RPBE gives a single Mo adatom on Cr-substituted Ru(0001) (Cr in 1/4 of the top layer) (remark: not checked against measurements; the added element's arrangement is assumed) a hopping diffusion barrier in the easiest direction of 0.795 eV.
PBEsol on r2SCAN+rVV10 geometries gives the 4-formula-unit SrTiO$_3$ perovskite supercell with 1 Zn substituted for Sr (stress-free, space group Pm, pseudocubic axes a ≤ b ≤ c) (remark: not checked against measurements) a mean Born effective charge of Ti along a of 6.85 e, a mean Born effective charge of Ti along b of 6.40 e, a mean Born effective charge of Ti along c of 5.29 e, a mean Born effective charge of O along a of -3.10 e, a mean Born effective charge of O along b of -2.96 e and a mean Born effective charge of O along c of -2.63 e.
HSE06 + transition-state theory with r2SCAN prefactors gives oxygen vacancy in amorphous In–Ga–Zn–O (In:Ga:Zn = 4:1:1) (mean across samples) (remark: a learned potential made the glass; not checked against measurements) an activation energy of the defect's diffusivity (charge +2, 100 to 400 °C) of 1.36 eV.
CCSD(T)//ωB97X-D3(BJ) predicts that the gas-phase dissociative ionization e⁻ + IrH2Cl2 → IrHCl2 + H⁺ + 2 e⁻ (remark: not checked against measurements) has a thermochemical threshold energy at 0 K of 16.33 eV.
RPBE//rev-vdW-DF2 predicts that CH$_3$C(C)O* → CH$_3$CO* + C* on Ir(111) (remark: not checked against measurements) has a reaction energy (each species adsorbed separately) of 0.12 eV.
scalar-relativistic PBE0 predicts that a pair of neutral Fe and Cu atoms in vacuum (lowest state identified, spin-unrestricted SCF) (remark: unlike r2SCAN's) has a net number of unpaired spins (0.5 Å apart) of 3.
r2SCAN predicts that an In atom (bonded to 4 O; to 5 O without the defect; 2.19 Å from the defect) at an O vacancy holding one H (charge -1; as H on metal; the missing O was bonded to 3 In; nearest metals In at 1.8 Å, In at 1.9 Å, In at 2.2 Å, In at 3.5 Å and In at 3.5 Å) in glassy In$_2$O$_3$ (remark: not checked against measurements; a learned potential made the glass; it may ionize in a larger cell; metals trap two of the electrons, and in HSE06 such forms are almost never as stable as charge +1; without the cell's charged background, about 0.2 eV higher per unit of positive charge; with the core hole its sign may differ) has an initial-state In 1s binding-energy shift (relative to its element's mean in the defect-free film) of 0.26 eV and an initial-state In 1s binding-energy shift (relative to the same atom without the defect) of -0.02 eV.
a collision-limit estimate on r2SCAN-D4//PBE0-D3(BJ) gives the gas-phase reaction [Al(OiPr)3]2 → 2 Al(OiPr)3 (remark: not checked against measurements) a log10 of an upper bound on the high-pressure rate constant in s⁻¹ (200 °C) of -11.1, a log10 of an upper bound on the high-pressure rate constant in s⁻¹ (300 °C) of -5.6 and a log10 of an upper bound on the high-pressure rate constant in s⁻¹ (400 °C) of -1.8.
r2SCAN-D4//ωB97X-D3(BJ) predicts that the BClI + Cl⁺ + 2e⁻ channel in the electron ionization of gas-phase BCl$_2$I (remark: not checked against measurements) has a thermochemical threshold energy at 0 K of 17.89 eV.
r2SCAN-D4//ωB97X-D3(BJ) predicts that the gas-phase dissociative ionization e⁻ + Ru(CO)3(NCMe) → Ru(CO)3 + MeCN⁺ + 2 e⁻ (NCMe: acetonitrile) (remark: not checked against measurements) has a thermochemical threshold energy at 0 K of 13.21 eV.
r2SCAN+rVV10//rev-vdW-DF2 predicts that the reaction Mo(cyclo[CCHCHCHCHCH])* → Mo* + cyclo[CCHCHCHCHCH]* on Mo/N-terminated β-Mo2N(001) (remark: the same calculation in rev-vdW-DF2 missed its lab check) has an activation barrier from the adsorbed reactant of 0.90 eV.
rev-vdW-DF2 with HSE06 band edges gives an yttrium-on-zirconium substitution (YZr) in zircon-type ZrSiO$_4$ (atoms exchanged with reservoirs of the pure elements) (remark: not checked against measurements) a formation energy with Fermi level in mid gap of 0.35 eV and a most stable charge with Fermi level in mid gap of -1 e.
r2SCAN+rVV10 gives a freestanding (010)-oriented monoclinic Hf$_{0.5}$Zr$_{0.5}$O$_2$ (P21/c) thin film with a thickness of 6 cation layers (Hf/Zr/Hf/Zr plane sequence, bare faces) (remark: not checked against measurements; the k-mesh can miss a band edge) an electron affinity (from the bulk band edge, mean of both faces) of 3.90 eV.
ωB97M-V//ωB97X-D3(BJ) predicts that the gas-phase dissociation AlMe2(StBu)⁻ → AlMe2 + StBu⁻ (remark: not checked against measurements) has a dissociation energy at 0 K of 2.07 eV.
PBEsol ΔSCF on r2SCAN+rVV10 geometries gives a Cl atom (in Cl2Hf; bonded to Hf) of the adsorbed product of the step HfCl3* → HfCl2* + Cl* (earlier: HfCl4 dissociates at its bond to Cl) on bare monoclinic-phase ZrO$_2$ ($\bar{1}$11) substrate (coverage = 0.75/nm2) (remark: not checked against measurements; the product may have lower forms) a core-level Cl 2p3/2 binding-energy shift (relative to Cl bonded to Hf in gaseous HfCl4) of -2.11 eV.
B3LYP-D4/C-PCM gives the first transition state in the aqueous cleavage of the Si-C bond of Si(OH)3-CH3 (a cluster model of a low-k organosilicate) by HF2⁻ (3 further explicit waters, etchant at 1 mol/L, associative path; at this point: Si-F forms) a Si-C distance (bond to the leaving group) of 1.857 Å, a magnitude of the imaginary frequency of 175 cm-1, a Si-F distance (forming bond) of 2.267 Å and an angle between the forming bond and the bond to the leaving group of 83 degrees.